Simulation summary

1. corundum (aluminium oxide), germanium on the aluminum site neighboring a vacancy on the oxygen sublattice, spin state with total moment 1 μB for defect charge -2 and 0 μB for defect charge -3: DD-r2SCAN (remark: the same atoms are lower as another defect; a lower electronic state was found; such barriers missed their lab check, and real ones can be far lower) height of the crossing point above the initial-state minimum in the configuration coordinate diagram, electron capture at q = -2 0.04 eV, Marcus barrier for electron capture in charge state -2 0.05 eV
2. hexagonal gallium(III) nitride, indium on the gallium site neighboring a vacancy on the gallium sublattice, spin state with total moment 1 μB for defect charge -2 and 0 μB for defect charge -3: DFT-r2SCAN (remark: such barriers missed their lab check, and real ones can be far lower) height of the crossing point above the initial-state minimum in the configuration coordinate diagram, electron capture at q = -2 0.01 eV, Marcus barrier for electron capture in charge state -2 0.02 eV, Marcus barrier for valence-band hole capture by the -3 charge state 1.23 eV